Calculations on the aqueous cleavage of the Si-Si bond of SiF2-Si on an edge of a ten-atom cage cut from silicon and capped with H, as on a (100) face (a cluster model of silicon) by acid hydrolysis with H3O⁺ (3 further explicit waters, etchant at 1 mol/L, associative path) with ωB97M-V/C-PCM//B3LYP-D4 (remark: this method missed its lab check; rough, as its top isn't a saddle; probably too high, as the hydronium must stay beside the bond) yield a Gibbs free energy of activation ΔG‡ at 25 °C for the greatest climb from the reactants or any previously reached minimum of 164.9 kJ/mol and a per-bond log10 TST rate (rate in s⁻¹) for 1 M etchant at T = 25 °C of -16.1. Calculations on Bi on Si's site next to S on Si's site in diamond cubic Si (Fd-3m) (in its lowest form at each charge) with DD-r2SCAN yield a minimum principal component of the elastic dipole tensor for q = 0 (positive = expansive) of 4.8 eV, an intermediate eigenvalue of the elastic dipole tensor in charge state 0 (positive for lattice expansion) of 4.8 eV and an elastic dipole tensor, max. principal value (q = 0, > 0 for expansion) of 13.8 eV. With RPBE//r2SCAN+rVV10, we obtain for the reaction O-SiMe3* + Zr(NMe2)4 → O-Zr(NMe2)3* + SiMe3(NMe2) (inhibitor's displacement; following O-H* + SiMe3(NMe2) → O-SiMe3* + HNMe2; the grafted Si is bonded to one O of the surface) on α-cristobalite SiO2(101) with 4.9 single silanols per nm² (1.63 nm² cell) (remark: not checked against measurements; includes a rearrangement after desorption; other bonds change too) an energy of desorption of the gaseous product of -1.92 eV. With r²SCAN, we obtain for an O atom (bonded to 1 In and 2 Ga; 3.09 Å from the defect) at an O vacancy holding two H (charge 0; as two H on metals; the missing O was bonded to 3 Ga; nearest metals Ga at 1.9 Å, Ga at 1.9 Å, Ga at 2.1 Å, Ga at 3.1 Å and Ga at 3.6 Å) in amorphous In-Ga oxide (In:Ga = 1:5) (remark: such values missed their lab check; a learned potential made the glass) a C_Q (e²qQ/h) of ¹⁷O of 4.69 MHz and a η$_Q$ of 0.39. With ωB97X-D3(BJ), we obtain for gaseous La(vinyl)3⁻ (doublet, anion of: trivinyllanthanum) a La Hirshfeld charge of 0.24 e, a least positive Hirshfeld charge on one vinyl ligand of -0.42 e, a most positive Hirshfeld charge on one vinyl ligand of -0.40 e, a Hirshfeld atomic spin population of lanthanum of 0.82, a lowest Hirshfeld spin population on one vinyl ligand of 0.03 and a highest Hirshfeld spin population on one vinyl ligand of 0.08. Calculations on gaseous PtF(acac)⁺ (cation of: (acetylacetonato)fluoroplatinum) with ωB97M-V//ωB97X-D3(BJ) yield a ground-state spin multiplicity (2S + 1) of 2. With rev-vdW-DF2, we obtain for the band of the symmetric Si-C stretch of CH3 bonded to Mo and Si (one mode per cell) at the reacting site before the step F* + SiMe3* → SiMe3F (earlier: SiMe3F dissociates at its bond to F) on clean Mo(110) surface (1.1 nm² cell) (remark: not checked against measurements) an out-of-plane IR intensity per cell of 3.0 km/mol. Calculations on a surface Hf atom (bonded to 6 O; 0.8 Å below the adsorbate-free surface's top heavy atom) beside intact adsorbed AlMe2Cl on pristine monoclinic HfO$_2$(001) (coverage 0.95 per nm²) with HSE06 ΔSCF on r2SCAN+rVV10 geometries (remark: its lab check passed, but had no case like this; the surface is metastable, as it has a lower form; its calibration, in a metal, may not carry over; a bond of the surface opens; less sure for a transition metal in a compound) yield a Hf 4f7/2 binding energy (referenced to the vacuum level of the adsorbate-free surface, calibrated to one measured line) of 22.11 eV. Calculations on the intermediate in the aqueous cleavage of the Si-O bond of Si(OSiH3)(CH3)2-OSiH3 (a cluster model of a low-k organosilicate) by HF with H3PO4 (3 further explicit waters, etchant at 1 mol/L, its parts already together, associative path; at this point: adduct) with ωB97M-V/SMD//B3LYP-D4 yield a WBI(Si–O_leaving) of 0.46, an IAO partial charge of the central Si of 1.66 e, a net atomic charge of the leaving O from IAO population analysis of -0.98 e and a Wiberg bond index of the newly formed Si–F bond of 0.39. With harmonic transition-state theory on optB88-vdW//rev-vdW-DF2, we obtain for the step Ru(acac)2(CO)$_2$* → Ru(CH$_3$C(O)CHC(CH$_2$)O)(acac)(CO)$_2$* + H* on the (0001) face of ruthenium precovered by 12.6 Si atoms per nm² (1.59 nm² cell, acac: acetylacetonate) (remark: the same calculation in rev-vdW-DF2 missed its lab check on clean surfaces' barriers; the layer has a lower arrangement that the search missed; the search may have missed a lower arrangement of the layer; DFT didn't follow the whole path; may be too fast, as any rise to the separated fragments isn't counted) a log10 γ at 300 °C, γ = reaction probability per gas-surface collision of -5.1. Calculations on a zinc-on-tin substitution (Zn$_\text{Sn}$) in rutile SnO$_2$ (charge +1, spin 3/2, about Cs symmetry, nucleus: Sn with 6 O at 2.01 to 2.15 Å, 2.15 Å from the atom with the most spin, mean of 2 alike) with HSE06 (remark: a lower, rearranged state exists; the isotropic part lacks core polarization) yield an isotropic ¹¹⁹Sn hyperfine coupling constant A$_{iso}$ of 50.8 MHz and an axial component b of the tin-119 hyperfine tensor (A∥ = A$_{iso}$ + 2b) of 1.83 MHz. With HSE06, we obtain for a vanadium-on-gallium substitution in zinc-blende GaAs (F$\bar{4}$3m, No. 216) (in its lowest form at each charge) a principal value of the isotropic elastic dipole tensor, P, for q = 0 (positive = expansive) of 1.0 eV. With r²SCAN, we obtain for an oxygen-site vacancy adjacent to an yttrium-on-zirconium substitution (V$_\text{O}$–Y$_\text{Zr}$) in tetragonal ZrSiO$_4$ (I4$_1$/amd, No. 141) (charge +1) (remark: such values missed their lab check, which had only other elements) an initial-state Zr 3d core-level binding energy shift relative to the pristine crystal for an atom 3.0 Å from the defect center of 0.47 eV. Calculations on CHCHNH on the Al-terminated (10$\bar{1}$1) surface of Ni$_2$Al$_3$ with rev-vdW-DF2 yield a shortest interfacial C–Al bond, adsorbate C to surface Al of 2.06 Å, a shortest interfacial N–Al bond, adsorbate N to surface Al of 1.93 Å, a C–H bond distance in the adsorbate of 1.10 Å, a carbon–carbon bond length in the adsorbate of 1.41 Å, a C–N bond distance in the adsorbate of 1.34 Å and a N–H bond distance in the adsorbate of 1.02 Å. With r2SCAN on HSE06 geometries, we obtain for a native nitrogen interstitial adjacent to an iron-on-gallium substitution (N$_\text{i}$–Fe$_\text{Ga}$) in wurtzite GaN (charge +1, spin 5/2, about C1 symmetry, nucleus: Ga with 4 N at 1.89 to 2.09 Å, 3.48 Å from the atom with the most spin) (remark: a state with opposed spins is lower; not HSE06's ground state; the isotropic part lacks core polarization; in a test radical the isotropic part was over 25% off the all-electron value) an isotropic hyperfine parameter a(⁶⁹Ga) of 14.6 MHz and a Ga-69 dipolar hyperfine constant A$_{dip}$ (A∥ = A$_{iso}$ + 2A_dip) of 3.10 MHz. With rev-vdW-DF2, we obtain for Al(N(CH3)2)2 adsorbed on Al/Cu-terminated θ-CuAl2(101) (remark: this method missed its lab check) a formation energy w.r.t. Al(s) + CH$_4$(g) + NH$_3$(g) + H$_2$(g) of 1.73 eV. With r2SCAN on HSE06 geometries, we obtain for a zinc-on-aluminum substitution adjacent to a nitrogen-on-oxygen substitution (Zn$_\text{Al}$–N$_\text{O}$) in α-Al$_2$O$_3$ (charge +1, spin 1/2, about C1 symmetry, nucleus: O with 4 Al at 1.85 to 2.01 Å, 2.59 Å from the atom with the most spin) (remark: this charge is never the stable one; in a test radical the isotropic part was over 25% off the all-electron value) a ¹⁷O isotropic hyperfine coupling constant of -18.0 MHz and an anisotropic ¹⁷O hyperfine coupling constant b (A∥ = a + 2b) of -8.90 MHz. Calculations on substitutional antimony (Sb$_\text{Nb}$) in cubic Nb (Im$\bar{3}$m, No. 229) with r²SCAN (remark: not checked against measurements) yield a dissolution energy of Sb, referenced to bulk Sb of -1.20 eV. Calculations on Ag-substituted polar orthorhombic HfO$_2$ with Ag on 6.25% of cation sites and 4.69% of the O sites vacant to compensate it (stress-free, one quasi-random Hf30Ag2O61 cell, lowest unconstrained path found for polarization reversal in 32 formula units) with r²SCAN (remark: not checked against measurements) yield a polarization switching barrier of 17.9 meV per formula unit. With BEEF-vdW on rev-vdW-DF2 geometries, we obtain for an ordered monolayer of the thiol C11H25NS (R-SH → RS* + H*, R = 11-aminoundecyl, H* on a surface anion) on bare AlN(10$\bar{1}$0) surface (remark: this kind of calculation missed its lab check) a packing density with the lowest energy per molecule among 2.59, 3.24 and 4.32 of 3.24 molecules/nm². Calculations on a single C adatom on monolayer 1T-PtSe2 with HSE06+D3(BJ)//r2SCAN+rVV10 (remark: not checked against measurements; the adatom is metastable, as it's lower once it enters or rearranges the surface) yield an adsorption energy referenced to the isolated gas-phase atom (negative if bound) of -3.269 eV. With r2SCAN on HSE06 geometries, we obtain for a scandium-on-zirconium substitution adjacent to a chlorine-on-oxygen substitution (Sc$_\text{Zr}$–Cl$_\text{O}$) in baddeleyite (ZrO$_2$) (charge -1, spin 1/2, on the O site with 3 Zr at a mean 2.09 Å, about C1 symmetry, nucleus: Sc with 6 O at 2.03 to 2.61 Å and 1 Cl at 2.40 Å, part of the defect, 4.63 Å from the atom with the most spin) an integrated spin magnetization in the atom's Voronoi volume of 0.001 electrons. Calculations on the intermediate in the aqueous oxidation of the Si-Sb bond of SiH2(OH)-SbH2 (a cluster model of antimony-doped silicon) by peracetic acid (3 further explicit waters, etchant at 1 mol/L, multistep oxidation; at this point: adduct) with B3LYP-D4/C-PCM yield a r(Si–Sb_leaving) of 2.657 Å. With PBEsol ΔSCF on r2SCAN+rVV10 geometries, we obtain for a C atom (bonded to H and 2 C, and to Ni of the surface) of intact adsorbed pyrrole on bare NiSi(010), in the setting Pnma, whose b is the shortest axis (coverage 0.89 per nm²) (remark: not checked against measurements; the thin slab distorts; the surface is metastable, as it has a lower form) a core-level C 1s binding-energy shift (relative to C bonded to H and 2 C in gaseous pyrrole, after adding the adsorbate-free surface's work function) of -0.54 eV.